DFT results

compound & space group & functional & result \\
\hline
Mn$_2$IBr$_3$ & P$\bar{3}$m1, no. 164 & r2SCAN+U+rVV10 & density of states effective mass for electrons 2.4 m₀; effective DOS N$_c$ (T = 300 K) 9.5e+19 cm⁻³; energy distance to the next-lowest conduction band with the same spin orientation 0.04 eV; hole effective mass 1.7 m₀; density of states effective mass of holes 3.6 m₀; effective density of states at the valence band edge at room temperature 1.7e+20 cm⁻³ \\
NH4CN7 & P21 & r2SCAN+rVV10 & electron band mass 17.00 m₀ \\
Gd$_2$HfO$_5$ & Pnma, no. 62 & r²SCAN & total magnetic moment per atom 0.00 μB per atom \\
K$_3$CrH$_7$ & Fmm2, no. 42 & r²SCAN & Cr-site V$_{zz}$ 4.03 ×10²¹ V/m²; asymmetry parameter η of the Cr EFG tensor 0.10; magnitude of C$_Q$(Cr) 14.6 MHz; Cr NQR frequency ν$_{NQR}$ (highest line) 7.32 MHz \\
Zr$_4$VFe$_5$ & P4/mmm, no. 123 & r²SCAN & CIELAB lightness L* 78; CIELAB a* 1; CIE b* 3; chroma C* 4 \\
SrNiAl$_4$ & Pmma, no. 51 & r²SCAN & average net Bader charge per Sr atom 1.28 e; average net Bader charge per Ni atom -4.02 e; average net Bader charge per Al atom 0.69 e \\
Sc$_2$HfTe$_4$ & C2/m, no. 12 & r2SCAN+rVV10 & volume per atom 27.8 Å3/atom \\
Na$_2$PuF$_8$ & I4/mmm, no. 139 & r2SCAN shifted to the HSE06 gap & ordinary refractive index at 589 nm 1.73; refractive index at 589 nm for light polarized along c 1.79 \\
MnN & P-1 & HSE & computed VBM–CBM gap 1.62 eV \\
Ca3AgO4 & Pm-3m & r²SCAN & bulk modulus 122 GPa \\
Mn$_2$Pd$_5$Ga & Pbam, no. 55 & r²SCAN & mean Bader basin volume V$_{Bader}$ of Mn 10.8 Å^3; mean Bader basin volume V$_{Bader}$ of Pd 16.8 Å^3; mean Bader basin volume V$_{Bader}$ of Ga 11.9 Å^3 \\
Rb$_2$TlInBr$_4$ & P2/m, no. 10 & r2SCAN+rVV10 & volume per atom 38.0 Å3/atom \\